Calculated properties

formula; case; theory; remark; result
wurtzite Al₀.₆₇Sc₀.₃₃N(0001) film sandwiched between two Al(111) electrodes under short-circuit boundary conditions; 8 cation planes thick, ordered alloy with zigzag chains of the rarer cation, fcc Al strained to fit the film, abrupt single-domain model, with 1/3 O added for each outermost cation at its top interface, polarized away from the top interface, at the interface that the polarization points away from; r2SCAN+rVV10; "not checked against measurements; an electrode reconstructed"; "area-normalised count of contacts from film oxygen to electrode aluminum 10.9 per nm²; shortest O(film)–Al(electrode) distance 1.81 Å; mean interfacial bond length between film O and electrode Al 1.82 Å; area-normalised count of contacts from film nitrogen to electrode aluminum 7.2 per nm²; shortest N(film)–Al(electrode) distance 1.85 Å; mean interfacial bond length between film N and electrode Al 1.85 Å"
a shorted capacitor of polar (Pca21) ZrO2 (001) between Al(111) electrodes; 8 cation planes thick, fcc Al strained to fit the film, abrupt single-domain model, polarization counted from cubic fluorite, at the interface that the polarization points away from; r2SCAN+rVV10; "not checked against measurements; the electrode is strained by up to 6.5%"; "area-normalised count of contacts from film oxygen to electrode aluminum 7.5 per nm²; shortest O(film)–Al(electrode) distance 1.78 Å; mean interfacial bond length between film O and electrode Al 1.78 Å; area-normalised count of contacts from film zirconium to electrode aluminum 22.5 per nm²; shortest Zr(film)–Al(electrode) distance 3.42 Å; mean interfacial bond length between film Zr and electrode Al 3.49 Å"
short-circuited metal-ferroelectric-metal capacitor with (001)-oriented Pca21 HfO₂ and RuAl(110) electrodes; 8 cation planes thick, CsCl-type RuAl strained to fit the film, abrupt single-domain model, polarization counted from cubic fluorite, at the interface that the polarization points away from; r2SCAN+rVV10; not checked against measurements; "area-normalised count of contacts from film oxygen to electrode aluminum 8.9 per nm²; shortest O(film)–Al(electrode) distance 1.82 Å; mean interfacial bond length between film O and electrode Al 1.88 Å; area-normalised count of contacts from film oxygen to electrode ruthenium 12.7 per nm²; shortest O(film)–Ru(electrode) distance 2.13 Å; mean interfacial bond length between film O and electrode Ru 2.26 Å"
metal-ferroelectric-metal stack of (001)-oriented P4mm BaTiO₃ and Al(001) electrodes at zero bias; 17 cation planes thick, ending in BaO, fcc Al strained to fit the film, abrupt single-domain model, at the interface that the polarization points away from; r2SCAN+rVV10; "not checked against measurements; an electrode reconstructed"; "area-normalised count of contacts from film oxygen to electrode aluminum 6.4 per nm²; shortest O(film)–Al(electrode) distance 1.78 Å; mean interfacial bond length between film O and electrode Al 1.78 Å; area-normalised count of contacts from film barium to electrode aluminum 31.8 per nm²; shortest Ba(film)–Al(electrode) distance 3.31 Å; mean interfacial bond length between film Ba and electrode Al 3.56 Å"